{"formula": "HfTi5V2N4", "sg": "Pm", "xc": "SCAN+rVV10", "density of states within about 0.4 eV of the Fermi level [states/eV per atom]": 0.534}
{"formula": "TiSiC2(11-20)", "sg": "No. 156", "case": "6.5 Å thick film", "xc": "PBEsol", "electron affinity [eV]": 3.49}